the reaction CH2CH(CH2)O* → CH2CHO* + CH2* on Mo(110); RPBE//rev-vdW-DF2 (remark: not checked against measurements); Δ_rE for separately adsorbed species: -0.45 eV
ring-opening reaction of cyclo[CCHCH(O)CHCH]* to adsorbed CHCH(O)CHCHC over W(110); r2SCAN+rVV10//rev-vdW-DF2 (remark: not checked against measurements); Δ_rE for separately adsorbed species: -0.73 eV